DFT results

1. Ca(OH)Cl (calcium hydroxychloride) in No. 186, S<sub>Cl</sub>, growth conditions giving the lowest defect formation energy: r²SCAN with HSE06 band edges (remark: further charges may be stable) formation energy (charge +2, Fermi level at VBM) -1.14 eV, formation energy (charge +1, Fermi level at VBM) 0.01 eV
2. magnesium mercury cadmium sulfide (MgHg<sub>2</sub>CdS<sub>4</sub>) in No. 121: r²SCAN+rVV10 V<sub>zz</sub>(Hg) -1.81 ×10²¹ V/m², Hg-site field-gradient asymmetry parameter 0.00
3. a-O<sub>60</sub>Zn<sub>20</sub>Sn<sub>20</sub>, Co<sub>i</sub>, site-to-site average: HSE06 hybrid DFT (remark: this method failed its lab check; a learned potential made the glass; only 3 of 6 sites gave a value) effective correlation energy U for charge state +2 2.31 eV
4. monoclinic zirconia in No. 14, Sr<sub>Zr</sub>-N<sub>O</sub>: HSE06 hybrid DFT (remark: N_O–Sr_Zr(0) is lower with its parts further apart) total spin moment for q = 0 1 μB
5. Al<sub>0.375</sub>Ga<sub>0.625</sub>N–In<sub>0.25</sub>Al<sub>0.75</sub>N heterointerface, pseudomorphic on GaN(0001): HSE06 + SOC (remark: the electron barrier from the first layer into the second missed its lab check) conduction band offset (In<sub>0.25</sub>Al<sub>0.75</sub>N relative to Al<sub>0.375</sub>Ga<sub>0.625</sub>N) -0.376 eV
6. barium gallium silicide (Ba<sub>5</sub>GaSi<sub>2</sub>) in No. 140: r2SCAN meta-GGA A^U 0.43
7. ordered Ba<sub>2</sub>Sb<sub>0.5</sub>P<sub>0.5</sub> in No. 15: r²SCAN+rVV10 magnetization M 0.00 Bohr magnetons per atom
8. lanthanum manganese iron oxide (La<sub>2</sub>MnFeO<sub>6</sub>) in No. 12: r2SCAN meta-GGA Curie–Weiss temperature -366 K